BaLaAlSiO6 (space group F-43m), temperature: 600 by Boltzmann equation in r2SCAN => directionally averaged lattice contribution to the thermal conductivity at 600 K (DFT, r2SCAN) 4.1 W/m·K, r2SCAN BTE phonon thermal conductivity κ$_{ph}$ in the direction of poorest heat conduction at 600 K 4.12 W/m·K, max-to-min anisotropy ratio of the phonon thermal conductivity at 600 K from r²SCAN BTE calculations 1.00, mean relative spectral width of the phonon modes at 600 K from Boltzmann transport theory at the r²SCAN level 5.84 %, fraction of the phonon thermal conductivity carried by interband tunneling at 600 K (r2SCAN BTE) 20.76 %
monoclinic lanthanum tantalate (space group P2$_{1}$/c), temperature: 600 by Boltzmann equation in r2SCAN => directionally averaged lattice contribution to the thermal conductivity at 600 K (DFT, r2SCAN) 1.84 W/m·K, r2SCAN BTE phonon thermal conductivity κ$_{ph}$ in the direction of poorest heat conduction at 600 K 1.30 W/m·K, max-to-min anisotropy ratio of the phonon thermal conductivity at 600 K from r²SCAN BTE calculations 1.94, mean relative spectral width of the phonon modes at 600 K from Boltzmann transport theory at the r²SCAN level 6.30 %, fraction of the phonon thermal conductivity carried by interband tunneling at 600 K (r2SCAN BTE) 43.00 %
SiO2 (space group I-42d), temperature: 600 by Boltzmann equation in r2SCAN => directionally averaged lattice contribution to the thermal conductivity at 600 K (DFT, r2SCAN) 5.3 W/m·K, r2SCAN BTE phonon thermal conductivity κ$_{ph}$ in the direction of poorest heat conduction at 600 K 5.11 W/m·K, max-to-min anisotropy ratio of the phonon thermal conductivity at 600 K from r²SCAN BTE calculations 1.04, mean relative spectral width of the phonon modes at 600 K from Boltzmann transport theory at the r²SCAN level 5.60 %, fraction of the phonon thermal conductivity carried by interband tunneling at 600 K (r2SCAN BTE) 15.00 %